Calculated properties

| crystal | space group | system | functional | remark | result |
|---|---|---|---|---|---|
| In2Al2PSb3 | Pm | neutral antimony vacancy (V_Sb) (site 1 of 3), 32-atom supercell | LDA | doubtful | net spin magnetic moment per cell 0.010 μB; highest spin moment of any atom 0.001 μB |
| Ti2VO5 | C2/c | neutral O interstitial, 32-atom cell | r2SCAN+D3(BJ) | - | net spin magnetic moment per cell 10 μB; highest spin moment of any atom 1.849 μB |
| FrTl2Cl3 | I4/mmm | neutral chlorine vacancy (V_Cl) (next to 1 Fr and 5 Tl), 30-atom supercell | LDA | - | net spin magnetic moment per cell 0.999 μB; highest spin moment of any atom 0.102 μB |
| HMnOCl | Cmc2_1 | neutral oxygen vacancy (V_O), 32-atom supercell | BEEF-vdW | - | net spin magnetic moment per cell 0.001 μB; highest spin moment of any atom 4.499 μB |
| KSrBrI2 | Cmcm | sulfur incorporated on the bromine sublattice (S_Br), doped with 16.7% sulfur | PBEsol+SOC | - | net spin magnetic moment per cell 0.986 μB; highest spin moment of any atom 0.459 μB; maximum absolute site-resolved orbital moment m_orb 0.025 μB |
| m-ZrO2 | - | gadolinium incorporated on the zirconium sublattice (Gd_Zr), 1 out of 8 | TM | - | net spin magnetic moment per cell 6 μB; highest spin moment of any atom 6.694 μB |
| RbNa2AuO2 | Pnnm | lead incorporated on the sodium sublattice (Pb_Na), 1 out of 16 | r2SCAN+rVV10 | - | net spin magnetic moment per cell 1 μB; highest spin moment of any atom 0.118 μB |
| CaMgGe | P31m | neutral germanium vacancy (V_Ge) (next to 3 Ca and 6 Mg), 27-atom supercell | r2SCAN | doubtful: the moment doesn't fit the electron count, so bands are partly filled on this k-mesh | net spin magnetic moment per cell 0.518 μB; highest spin moment of any atom 0.030 μB |
| A15 V3Pd | Pm-3n | manganese incorporated on the vanadium sublattice (Mn_V), 1 out of 24 | PBEsol | doubtful | net spin magnetic moment per cell 2.495 μB |
| NbSe2IBr | P-1 | tellurium incorporated on the iodine sublattice (Te_I), 1 out of 6 | r2SCAN+D3(BJ)-ATM | - | net spin magnetic moment per cell 1 μB; highest spin moment of any atom 0.407 μB |
| MgAl2O4 | I4_1/amd | manganese incorporated on the magnesium sublattice (Mn_Mg), 1 out of 4 | rSCAN | - | net spin magnetic moment per cell 5 μB; highest spin moment of any atom 4.446 μB |
| AgAlTe2 | I-42d | chromium incorporated on the silver sublattice (Cr_Ag), 1 out of 8 | PBEsol | - | net spin magnetic moment per cell 5 μB; highest spin moment of any atom 4.031 μB |